DFT results

cubic purple plague (No. 225), fluorite structure, (111)[11-2] shear, other stress components relaxed; DFT (r2SCAN) (remark: past the first instability in r2SCAN); shortest Al-Al distance (among the unstrained crystal's neighbours, at the highest stress) 2.64 Å; longest Al-Al distance (among the unstrained crystal's neighbours, at the highest stress) 3.48 Å; shortest Au-Al distance (among the unstrained crystal's neighbours, at the highest stress) 2.58 Å; longest Au-Al distance (among the unstrained crystal's neighbours, at the highest stress) 2.75 Å
cubic cobalt aluminide (No. 221), under equibiaxial tensile strain in the (111) plane, relaxed along the normal; DFT (r2SCAN) (remark: run without spin, though a magnetic state lies lower at the highest stress); shortest Al-Al distance (among the unstrained crystal's neighbours, at the highest stress) 3.17 Å; longest Al-Al distance (among the unstrained crystal's neighbours, at the highest stress) 3.17 Å
VAl3 (I4/mmm), (101) surface, D022 structure, 17.0 Å slab, relaxed in the 1×1 cell, cut between atomic planes 0.85 Å apart, with Al outermost on both sides, on one of the slab's two faces, for the outermost Al atom; DFT (r2SCAN) (remark: r2SCAN probably overstates the clean faces' magnetism); shortest Al-Al distance 2.691 Å; atomic magnetic moment (the lower of its 2 distinct values) 0.04 μB; atomic magnetic moment (the higher of its 2 distinct values) 0.07 μB; shortest Al-V distance 2.618 Å
cubic nickel monoaluminide (No. 221), uniaxial strain εzz, z ⊥ (110), εxx = εyy = εxy = 0; DFT (r2SCAN) (remark: past the first instability in r2SCAN); shortest Al-Al distance (among the unstrained crystal's neighbours, at the highest stress) 2.86 Å; longest Al-Al distance (among the unstrained crystal's neighbours, at the highest stress) 3.18 Å